Computed values

We ran binary-encounter-Bethe (BEB) theory on G0W0 levels//ωB97X-D3(BJ) on gaseous Rh(O2CH) (name: (formato)rhodium) (remark: not checked against measurements) and found that its ionization rate constant K$_{iz}$ for Maxwellian electrons at T$_e$ = 2 eV is 4.7e-16 m³/s, its ionization rate constant K$_{iz}$ for Maxwellian electrons at T$_e$ = 3 eV is 3.4e-15 m³/s, its ionization rate constant K$_{iz}$ for Maxwellian electrons at T$_e$ = 5 eV is 1.9e-14 m³/s and its ionization rate constant K$_{iz}$ for Maxwellian electrons at T$_e$ = 10 eV is 9e-14 m³/s.